First-principles data

With r²SCAN, for the best-conducting or the mean polarisation, we obtain for Sc2Sb (space group P4/nmm) (remark: above a zero of ε1 at 1.02 eV that is too damped to count) an energy of the lowest-lying plasmon mode for the most conducting or the mean polarization of 15.27 eV.
Calculations on Nb2In7C (space group R-3m) (wavelength: 633, thickness: 10) with PBEsol, for the best-conducting or the mean polarisation yield an energy of the lowest-lying plasmon mode for the most conducting or the mean polarization of 12.61 eV.